Computed values

LDA on r2SCAN geometries predicts that the growth-type intrinsic stacking fault (I1) on (0001) in hexagonal gallium nitride GaN (space group P6_3mc) (remark: not checked against measurements) has a fault energy per unit area of 18.8 mJ/m². RPBE on r2SCAN geometries gives the growth-type intrinsic stacking fault (I1) on (0001) in hexagonal Hf (space group P6_3/mmc) (under 3% compressive strain along the plane's normal, counting the work against that constant stress) (remark: not checked against measurements) a fault energy per unit area of 202 mJ/m². r²SCAN gives the intrinsic stacking fault on (111) in a random diamond-cubic Ge0.917Sn0.083 alloy (without segregation) (remark: this method missed its lab check) a stacking-fault energy γSF of 72.9 mJ/m². LDA on r2SCAN geometries predicts that the (111) coherent twin boundary in cubic Pd (space group Fm-3m) (under 2% compressive biaxial strain in the plane) (remark: not checked against measurements) has a fault energy per unit area of 71.4 mJ/m². LDA on r2SCAN geometries gives the (110) APB in cubic zinc selenide ZnSe (space group F-43m) (after sliding sideways from the ideal structure, with 10×10²⁰ free electrons per cm³) (remark: not checked against measurements) a fault energy per unit area of 824 mJ/m². HSE06 on r2SCAN geometries gives the extrinsic stacking fault on (111) in C (space group Fd-3m) (remark: not checked against measurements) a fault energy per unit area of 273 mJ/m². LDA on r2SCAN geometries gives the (111) coherent twin boundary in cubic BAs (space group F-43m) (a rotation twin, with 10×10²⁰ free electrons per cm³) (remark: not checked against measurements) a fault energy per unit area of 17.6 mJ/m². PBEsol on r2SCAN geometries predicts that the (111) superlattice intrinsic stacking fault in cubic Cu3Pt intermetallic (space group Pm-3m) (with a shift of 1/3[-1-12]) (remark: the same calculation in r2SCAN missed its lab check) has a fault energy per unit area of 37.0 mJ/m². RPBE on r2SCAN geometries gives the intrinsic stacking fault (ISF) on (111) in cubic Rh (space group Fm-3m) (under 3% tensile strain along the plane's normal, counting the work against that constant stress) (remark: not checked against measurements) a fault energy per unit area of 175 mJ/m². r²SCAN gives the (111) coherent twin boundary in cubic BN (space group F-43m) (a rotation twin, under 2% compressive biaxial strain in the plane) (remark: not checked against measurements) a fault energy per unit area of 64.9 mJ/m². PBEsol on r2SCAN geometries predicts that the (111) coherent twin boundary in cubic Au (space group Fm-3m) (under 2% compressive biaxial strain in the plane) (remark: not checked against measurements) has a fault energy per unit area of 1.0 mJ/m². PBEsol on r2SCAN geometries predicts that the I2 stacking fault on (0001) in Zn (space group P63/mmc) (remark: not checked against measurements) has a fault energy per unit area of 139 mJ/m².